{"compound": "Ta3MoC4", "space_group": "I4/mmm", "method": "DFT-r2SCAN", "ΔH_f [eV atom⁻¹]": -0.5}
{"compound": "TaTiVMo5", "space_group": "I4mm", "method": "PET-OMat-S (machine-learned potential)", "ΔH_f [eV atom⁻¹]": -0.1}
{"compound": "LuTeSe2O", "space_group": "P4/nmm", "method": "DFT-PBEsol", "ΔH_f [eV atom⁻¹]": -1.5}
{"compound": "orthorhombic caesium lead bromide", "space_group": "Pnma", "method": "TPSS", "remark": "doubtful: it includes the strain energy of another functional's geometry", "ΔH_f [eV atom⁻¹]": -1.4}
{"compound": "TiTaNbCo", "space_group": "F-43m", "method": "DFT (LDA)", "ΔH_f [eV atom⁻¹]": -0.1}
{"compound": "Zr3InN", "space_group": "Pm-3m", "method": "DFT-r2SCAN", "ΔH_f [eV atom⁻¹]": -1.0}
{"compound": "Ti3Ni4Ge2Si2", "space_group": "Immm", "method": "AM05", "remark": "doubtful: it includes the strain energy of another functional's geometry", "ΔH_f [eV atom⁻¹]": -0.8}
{"compound": "Ba2ScAl3O8", "space_group": "P3", "method": "OFR2", "ΔH_f [eV atom⁻¹]": -3.1}
{"compound": "TiFeBC", "space_group": "P4/nmm", "method": "MS2", "remark": "not the ground state; doubtful: it includes the strain energy of another functional's geometry", "ΔH_f [eV atom⁻¹]": -0.4}
{"compound": "Nb2GaC", "space_group": "R-3m", "method": "DFT-HSE06", "ΔH_f [eV atom⁻¹]": -0.6}
{"compound": "TiAsTe4", "space_group": "P2/m", "method": "DFT-r2SCAN", "remark": "doubtful: it includes the strain energy of another functional's geometry", "ΔH_f [eV atom⁻¹]": -0.3}
{"compound": "LaIrGaSi", "space_group": "Cmcm", "method": "MACE-MPA-0 (machine-learned potential)", "ΔH_f [eV atom⁻¹]": -0.9}